Hg3PbS4 in P-43m by DFT (LDA) (remark: doubtful: the cell and its end members may not have kept one structure) => ΔE_mix vs. F4̄3m HgS and F4̄3m PbS 13.99 meV per atom
cubic HgPb₃S₄ in #215 by N12-SX (remark: doubtful: the cell and its end members may not have kept one structure) => ΔE_mix vs. F4̄3m HgS and F4̄3m PbS 28.76 meV per atom